ordered Ga0.25Al0.75As0.75Sb0.25 (Ima2) was studied in DFT (PBEsol), where its crystal density equals 4.226 g/cc, its average nearest-neighbor distance equals 2.486 angstrom, its cell parameter a equals 8.202 angstrom, its b-axis lattice constant equals 8.206 angstrom and its c-axis length equals 11.61 angstrom.
Within DFT (PBEsol), Nb2RuFe (P4/mmm) is found to have a crystal density of 9.637 g/cc, an average nearest-neighbor distance of 2.658 angstrom, a cell parameter a of 3.074 angstrom, a c-axis length of 6.248 angstrom and a ⟨dNN⟩ (Nb site, 14-fold coordination) of 2.855 angstrom.
Within DFT (PBEsol), Sc2AlBiO6 (R3) is found to have a crystal density of 5.916 g/cc, an average nearest-neighbor distance of 2.005 angstrom, a cell parameter a of 5.347 angstrom, a c-axis length of 14.35 angstrom and a ⟨dNN⟩ (Al site, 6-fold coordination) of 1.959 angstrom.
Li2PtC2 (P-3m1) was studied in DFT (PBE), where its crystal density equals 5.681 g/cc, its average nearest-neighbor distance equals 1.822 angstrom, its cell parameter a equals 3.886 angstrom, its c-axis length equals 5.208 angstrom and its ⟨dNN⟩ (Li site, 9-fold coordination) equals 2.614 angstrom.